Simulation summary

According to r2SCAN, interstitial gallium diffusion in rhombohedral lanthanum aluminate (space group R-3c, #167) (charge state +1) has an E$_m$ (3D) of 0.85 eV.
At the RPA+ on HSE06's orbitals level, H migration by the vacancy mechanism in KH (rock-salt, charge +1) shows an activation energy for one nearest-neighbor hop (4.00 Å) of 0.46 eV.
At the HSE06 level, interstitial sulfur diffusion in zinc-blende boron nitride (space group F-43m, #216) (charge state 0) shows an E$_m$ (3D) of 4.87 eV.
According to HSE06, interstitial germanium diffusion in zinc-blende gallium phosphide (space group F-43m, #216) (charge state 0) has an E$_m$ (3D) of 0.96 eV.
According to RPA+ on r²SCAN's orbitals, Vac$_{\mathrm{Y}}$-mediated Si$_{\mathrm{Y}}$ diffusion in rhombohedral yttrium oxyfluoride (charge state -2) (remark: this method missed its lab check) has a diffusion barrier in the (0 0 1) plane of 3.13 eV.
According to HSE06, interstitial chromium diffusion in rock-salt magnesium oxide (space group Fm-3m, #225) (charge state +1, unpaired electrons: 5) has an E$_m$ (3D) of 0.37 eV.
According to r2SCAN, Co migration by the interstitial mechanism in In2O3 (space group Ia-3) (bixbyite, charge +2, unpaired electrons: 3) has an E$_m$ (3D) of 0.72 eV.
According to RPA+ on r²SCAN's orbitals, C migration by the interstitial mechanism in Al2O3 (corundum, charge -2) (remark: this method missed its lab check) has an E$_m$ (3D) of 2.22 eV.
According to HSE06 on a learned potential's paths, O migration by the vacancy mechanism in In3GaO6 (space group Ia-3) (charge: -2, path: the easiest) has a migration energy barrier of 0.92 eV.
According to r²SCAN on a learned potential's paths, carbon vacancy diffusion in monoclinic Ta$_2$Ti$_2$C$_3$ (space group C2/m, #12) (path: the easiest) has a migration energy barrier of 4.23 eV.
At the r2SCAN level, interstitial nitrogen diffusion in rutile titanium dioxide (charge state +3) (remark: this method missed its lab check) shows an E$_m$ (3D) of 1.05 eV.
According to HSE06, interstitial calcium diffusion in zinc-blende boron arsenide (space group F-43m, #216) (charge state +2) has an E$_m$ (3D) of 2.40 eV.
At the RPA+ on r²SCAN's orbitals level, Cu migration by the interstitial mechanism in ZnS (zinc-blende, charge +1) (remark: this method missed its lab check) shows an E$_m$ (3D) of 0.46 eV.
At the HSE06 level, interstitial ruthenium diffusion in zinc-blende aluminum arsenide (charge state +2) (remark: At the highest saddle the closed shell isn't the lowest electronic state; If the spin changes on the way, to 2 unpaired electrons, the barrier in r2SCAN in the smaller cell could be as low as 2.23 eV; If the spin changes on the way, to 4 unpaired electrons, the barrier in r2SCAN could be as low as 2.14 eV; If the spin changes on the way, to 4 unpaired electrons, the barrier in HSE06 could be as low as 2.14 eV) shows an E$_m$ (3D) of 2.45 eV.
At the r2SCAN level, interstitial nickel diffusion in wurtzite gallium nitride (charge state 0) (remark: this method missed its lab check) shows a diffusion barrier in the (0 0 1) plane of 0.91 eV.
According to RPA+ on r²SCAN's orbitals, P migration by the interstitial mechanism in HfO2 (polar orthorhombic, charge -1) (remark: this method missed its lab check) has an E$_m$ along [1 0 0] of 0.70 eV.